compound, space group, case, functional, remark, result, lab value
amorphous In-Zn oxide (In:Zn = 5:1), -, "In atom (neighbours O at 2.07, 2.11, 2.11, 2.18, 2.40 and 2.44 Å; nearest metal In at 3.12 Å; 4.98 Å from the defect) at an O vacancy holding one H (charge 0; as H on metal; the missing O was bonded to 3 In and 1 Zn; nearest metals Zn at 2.1 Å, In at 2.1 Å, In at 2.2 Å, In at 2.4 Å and In at 3.4 Å)", HSE06 on r²SCAN geometries, not checked against measurements; a learned potential made the glass; it may ionize in a larger cell; this method's Ga and In couplings were 30 to 70% too small in two measured radicals; the isotropic part lacks core polarization; this form is never the stable one in HSE06, isotropic part of the ¹¹⁵In hyperfine tensor 63.4 MHz; smallest-magnitude principal value of the ¹¹⁵In hyperfine tensor 61.9 MHz; principal ¹¹⁵In hyperfine coupling constant of intermediate magnitude 62.0 MHz; principal ¹¹⁵In hyperfine coupling constant of greatest magnitude 66.4 MHz, -
wurtzite Al0.67Sc0.33N with Y on 8.33% of the cation sites, -, "(0001) film at +2% biaxial strain, one quasi-random Al28Sc16Y4N48 cell", r²SCAN+rVV10, -, calculated density 3.563 g/cm3; effective polar phonon wavenumber perpendicular to c 565 cm-1; effective polar phonon frequency along c 423 cm-1, -
V2N, P-31m, "solute Al atoms, Δμ_i ≤ 0 and vacancy E_f ≥ 0 as the only bounds on the rich limits, no limits from other compounds", RPBE on r²SCAN geometries, the same calculation in r2SCAN missed its lab check, "equilibrium activation energy Q for diffusion via V vacancies in the V-rich limit, measured from its lowest-energy site 4.86 eV; activation energy for V-vacancy-mediated diffusion at equilibrium under N-rich conditions, referenced to the most stable site 3.59 eV", -
Rh(CH2CHCH2)3 adsorbed on Si-terminated MnP-type RhSi(011) (axes b < a < c), -, -, rev-vdW-DF2, -, "change in zero-point energy upon adsorption -0.02 eV; Bader charge on the adsorbate (net) -1.07 e; adsorbate-induced work function change, one adsorbate per 1.58 nm² -0.41 eV; ω_max of the adsorbate (harmonic) 3123 cm-1", -
H adatom on Mo(110) precovered with 9.1 O atoms per nm², -, simulation cell of 1.75 nm² in the surface plane, rev-vdW-DF2, this method missed its lab check on clean surfaces, formation energy w.r.t. H2 gas -0.54 eV, -
W5Si3, I4/mcm, -, PBEsol, -, lattice parameter a 9.5968 Å; lattice parameter c 4.9295 Å, "a = 9.64, c = 4.93 Å (body-centered tetragonal, X-ray diffraction)"
diamond C(111):H surface (one H per top-layer C), -, "band of the antisymmetric Mo-O stretch of O bonded to Mo (one mode per cell) at the reacting site after the step C-H* + MoO2Cl2 → C-MoO2Cl* + HCl, lateral cell size 0.9 nm²", r²SCAN+rVV10, the product may have lower forms, average length of the stretching bonds 1.684 Å; longitudinal Cartesian force constant between the bonded atoms 49.3 eV/Å², -
Ti on W's site beside an adatom of H in free-standing monolayer 2H-WS2, -, -, rev-vdW-DF2, "the same atoms are lower as another defect; a lower bound, as the guest's own compounds aren't counted; not checked against measurements", "neutral formation energy E_form (W-rich, hcp Ti reference for Ti, gas-phase H2 reference for H) 0.03 eV; neutral formation energy E_form (S-rich, hcp Ti reference for Ti, gas-phase H2 reference for H) -2.46 eV", -
amorphous In-Ga-Zn-O (In:Ga:Zn = 1:1:2), -, "In atom (neighbours O at 2.05, 2.12, 2.16, 2.24, 2.25 and 2.33 Å; nearest metal Zn at 3.01 Å; 4.72 Å from the defect) at an O vacancy holding two H (charge +1; as H2; the missing O was bonded to 2 In and 2 Zn; nearest metals In at 2.1 Å, Zn at 2.3 Å, In at 2.6 Å, Zn at 3.0 Å and Ga at 3.4 Å)", LAK on r²SCAN geometries, not checked against measurements; a learned potential made the glass; it may ionize in a larger cell; the isotropic part lacks core polarization; this form is never the stable one in HSE06, isotropic part of the ¹¹⁵In hyperfine tensor 149 MHz; smallest-magnitude principal value of the ¹¹⁵In hyperfine tensor 146 MHz; principal ¹¹⁵In hyperfine coupling constant of intermediate magnitude 147 MHz; principal ¹¹⁵In hyperfine coupling constant of greatest magnitude 155 MHz, -
amorphous SiO2 with 4.1 OH per 100 Å² of surface, -, "reaction O-H* + HfCp(NMe2)3 → O-Hf(C5H5)(NMe2)2* + HNMe2 (HfCp(NMe2)3 = (cyclopentadienyl)tris(dimethylamido)hafnium) at a full inhibitor layer of (dimethylamino)trimethylsilane (bound by SiMe3(NMe2) + H* → SiC3H9* + C2H7N; 2.8 per nm²), lateral cell area: 1.45 nm²", r²SCAN+rVV10, not checked against measurements; a spectator ligand has slipped on or left its metal; one patch of a glass that a learned potential made; the slab has a lower form, ΔE_r for forming the adsorbed products from the non-interacting reactants 1.14 eV, -
gaseous TaCl4Br, -, name: bromotetrachlorotantalum, ωB97M-V//ωB97X-D3(BJ), -, proportion of Ta 5d character in the extra electron's orbital in the optimised anion structure 68 %; proportion of Cl 3p character in the extra electron's orbital in the optimised anion structure 18 %; proportion of Br 4p character in the extra electron's orbital in the optimised anion structure 7 %; proportion of the added electron's orbital lying outside the occupied shells of the free atoms at the optimized anion geometry 7 %; root-mean-square (RMS) radius of the orbital occupied by the extra electron in the geometry-optimized anion 1.7 Å, -
diamond-cubic Ge (Fd-3m) with 3.12% of its atoms replaced by In (1.4×10²¹ cm⁻³), -, "neutral dopants arranged periodically, fixed undoped r2SCAN cell, without spin-orbit interaction, E_c evaluated at L", r2SCAN, the same calculation in HSE06 missed its lab check, blue shift of the absorption edge 0.797 eV; hole optical effective mass 0.317 mₑ; ω_p (unscreened) 2.44 eV, -
"(In,Ta)-codoped HfO2 in the non-polar Pbcn phase, with In on 3.12% and Ta on 3.12% of cation sites", -, "zero stress, one Hf30InTaO64 special quasirandom structure (SQS)", PBEsol, not checked against measurements, ΔE vs. Pca2_1 52.3 meV per formula unit, -
wz-GaN with a cation-site Er concentration of 8.33%, -, "zero stress, one Ga44Er4N48 special quasirandom structure (SQS)", r²SCAN+rVV10, -, "cell volume normalized per cation site 23.50 Å3; c/a lattice parameter ratio 1.614; mean dimensionless internal parameter, u 0.3792", -
gas-phase dissociative ionization e⁻ + isoprene → CH3CCH2 + C2H3⁺ + 2 e⁻, -, "parent molecule: 2-methyl-1,3-butadiene", CCSD(T)//ωB97X-D3(BJ), -, thermodynamic threshold energy at 0 K 13.43 eV, -
solid Y(C12H19N2)(C5H5)2 (C12H19N2 has SMILES CC(C)[N-]C(NC(C)C)=C1C=CC=C1), -, "molecular crystal, space group P21/c, 4 formula units per primitive cell", rev-vdW-DF2, -, crystal density 1.383 g/cm3; cell edge length parallel to the unique axis 14.894 Å, -